DFT results

We ran SevenNet-0 (machine-learned potential) on ordered GeHf0.5Zr0.5O3 (P4/mmm) and found that its formation energy is -2.07 eV/atom.

When ordered HfSn0.5Ge0.5O4 (P2/m) is calculated with SevenNet-0 (machine-learned potential), the formation energy is -2.59 eV/atom.

When Sc4Ti3O12 (R-3) is calculated with PW91 (remark: doubtful: it includes the strain energy of another functional's geometry), the formation energy is -3.41 eV/atom.

When CdCl2 (P42/mnm) is calculated with PET-OMat-S (machine-learned potential), the formation energy is -1.25 eV/atom. Measurements on CdCl2 (R-3m) find a formation enthalpy of -391.5 kJ/mol (298 K).

When Cr6C5 (C2/m) is calculated with DFT-r2SCAN, the formation energy is 0.11 eV/atom.

We ran DFT-PBEsol on Ti2W2VN5 (I4mm) and found that its formation energy is -1.05 eV/atom.

When Ti6AlBSb (P-6) is calculated with PET-OMat-S (machine-learned potential), the formation energy is -0.44 eV/atom.

When MnSnTa2O8 (C2/m) (ferromagnetic configuration) is calculated with vdW-DF-cx, the formation energy is -2.35 eV/atom.

We ran PBE+U on CaMnZnF6 (P-31c) and found that its formation energy is -3.27 eV/atom.

When HfRu2N3 (P-3m1) is calculated with DFT-PBEsol, the formation energy is -0.35 eV/atom.

When PtPdSi (F-43m) is calculated with DFT-PBE, the formation energy is -0.66 eV/atom.

We ran PW91 on AsVSe4 (P-6m2) (remark: doubtful: it includes the strain energy of another functional's geometry) and found that its formation energy is -0.24 eV/atom.